Computed values

Compound & System & Method & Remark & Result \\
\hline
clean Cu(111) & reaction MoO2Cl2 → MoO2Cl* + Cl* at a full inhibitor layer of acetic acid (bound by AcOH → C2H3O2* + ½ H2; 6.7 per nm²), less one molecule per cell,, 1.48 nm² supercell, gas pressure 10 Pa & transition-state theory on optB88-vdW//r2SCAN+rVV10 & not checked against measurements; a small barrier may precede the bound state; from a constrained structure, not a true saddle; the inhibitors move aside, over an unknown barrier; the product can fall back, so it assumes a further step that takes 1 s; the top is only an upper limit; the top may be a constrained point on the way into the layer; with estimated vibrations & log₁₀ of the net reaction rate per surface site (s⁻¹) at 250 °C, side reactions ignored -4.5; log₁₀ of the net reaction rate per surface site (s⁻¹) at 400 °C, side reactions ignored -6.4; log₁₀ of the net reaction rate per surface site (s⁻¹) at 550 °C, side reactions ignored -7.5 \\
amorphous SiO2 with 4.1 OH per nm² & reaction O-H* + Cu(dmap)2 → O-Cu(dmap)* + Hdmap (Cu(dmap)2 = bis(1-dimethylamino-2-propoxo)copper) at a full inhibitor layer of (dimethylamino)trimethylsilane (bound by SiMe3(NMe2) + H* → SiC3H9* + C2H7N; 2.8 per nm²), 1.45 nm² cell, gas at 10 Pa & transition-state theory on HSE06-D3(BJ)//r2SCAN+rVV10 & not checked against measurements; one patch of a glass that a learned potential made; the slab has a lower form; with estimated vibrations & lg(k$_{rev}$/s⁻¹), T = 250 °C 8.0; log10 of the reaction probability per impingement at T = 250 °C -22.2 \\
hydroxylated monoclinic HfO$_2$(-111) slab with a terminal OH density of 2.3 nm⁻² and a bridging OH density of 2.3 nm⁻² & butanethiol adsorbed, lateral cell area: 1.31 nm² & transition-state theory on HSE06-D3(BJ)//r2SCAN+rVV10 & not checked against measurements & Arrhenius activation energy of molecular desorption at 250 °C 1.26 eV; lg(k$_{des}$/s⁻¹), molecular desorption, T = 150 °C 3.0; lg(k$_{des}$/s⁻¹), molecular desorption, T = 250 °C 5.9; lg(k$_{des}$/s⁻¹), molecular desorption, T = 350 °C 7.8; lg(k$_{des}$/s⁻¹), molecular desorption, T = 450 °C 9.2 \\
clean Ru(10-10) & MoCl5 adsorbed on a full inhibitor layer of aniline (bound by aniline → C6H6N* + ½ H2; 3.3 per nm²), lateral cell area: 0.92 nm² & transition-state theory on rev-vdW-DF2//r2SCAN+rVV10 & not checked against measurements; each molecule is taken to wait as the bound ion; its electronic state is in doubt; r2SCAN+rVV10's magnetism here may be an artefact; the adsorbed precursor is ionized, so this holds only at about one per cell; with estimated vibrations & Arrhenius activation energy of molecular desorption at 400 °C 1.52 eV; lg(k$_{des}$/s⁻¹), molecular desorption, T = 250 °C 2.2; lg(k$_{des}$/s⁻¹), molecular desorption, T = 400 °C 5.5; lg(k$_{des}$/s⁻¹), molecular desorption, T = 550 °C 7.5 \\